Formula & Symmetry & System & Theory & Remark & Result \\
\hline
LuHfIn & P4/nmm & - & WC & - & DOS near E$_F$ (about ±0.2 eV) 0.867 states/eV per atom \\
ZrTaI6 & P-31m & - & mTASK & doubtful: a missing or small moment may come from starting with too little spin, or none & DOS near E$_F$ (about ±0.2 eV) 0.942 states/eV per atom \\
Sr2RuZrO6 & P4/mmm & - & DFT (r2SCAN) & - & DOS near E$_F$ (about ±0.2 eV) 0.200 states/eV per atom; spin polarization near the Fermi level -88.35 %; largest local spin magnetic moment μ$_{spin}$ 1.190 μ_B \\
BaHgPb & P6$_3$/mmc, No. 194 & - & DFT (r2SCAN) & - & DOS near E$_F$ (about ±0.2 eV) 0.104 states/eV per atom \\
Y$_2$BiO$_2$ & I4/mmm, No. 139 & P = 2.5 GPa & DFT-LDA & - & DOS near E$_F$ (about ±0.2 eV) 0.117 states/eV per atom \\
NpAsTe & P4/nmm, No. 129 & +3% [001] uniaxial strain & DFT-LDA & - & DOS near E$_F$ (about ±0.2 eV) 2.925 states/eV per atom; spin polarization near the Fermi level 93.25 %; largest local spin magnetic moment μ$_{spin}$ 3.547 μ_B \\
FeCo$_2$InN & P4/mmm, No. 123 & - & hybrid DFT (HSE06) & - & DOS near E$_F$ (about ±0.2 eV) 0.172 states/eV per atom; spin polarization near the Fermi level -30.38 %; largest local spin magnetic moment μ$_{spin}$ 2.513 μ_B \\
YSc2Pd3 & P4/mmm & -0.8% biaxial strain in the (001) plane & DFT (PBEsol) & - & DOS near E$_F$ (about ±0.2 eV) 0.673 states/eV per atom; mean in-plane normal stress in the tension-positive convention -1.573 GPa \\
Ta$_2$MoOs & Fm-3m, No. 225 & using the Ta$_2$MoFe cell parameters & MN15-L & - & DOS near E$_F$ (about ±0.2 eV) 0.279 states/eV per atom; ⟨v$_F$⟩ 5.213 10⁵ m/s \\
PbWF$_6$ & I4/m, No. 87 & - & DFT (PBEsol) & - & DOS near E$_F$ (about ±0.2 eV) 1.905 states/eV per atom \\
Y$_2$Zn$_2$Cu & C2/m, No. 12 & - & DFT-LDA & - & DOS near E$_F$ (about ±0.2 eV) 0.723 states/eV per atom \\
AuSnBi & I4mm, No. 107 & - & DFT-LDA & - & DOS near E$_F$ (about ±0.2 eV) 0.397 states/eV per atom; ⟨v$_F$⟩ 8.929 10⁵ m/s \\